First-principles data

Formula; Space group; Case; Functional; Remark; Result
TiZr₃C₃; R3m; -; rMS-RPBEl; doubtful: it includes the strain energy of another functional's geometry; ΔEf -0.78 eV per atom
BaLaFeTaO₆; I4̄; uniaxially strained by -0.8% along [100]; DFT-r2SCAN; doubtful: the cells may be in different spin or electronic states, so their differences needn't come from the stated change; "density of states N(E) averaged over approximately EF ± 0.2 eV 0.327 states/eV per atom; highest spin moment of any atom 3.592 μB"
NbTa4Mo; C2/m; -; DFT-r2SCAN; -; Debye temperature from elastic constants 276.9 K
Ti₂Mo₂Ru; I4/mmm; -; DFT-PBEsol; without LO-TO splitting; highest phonon wavenumber at q = 0 (without LO–TO splitting) 337 1/cm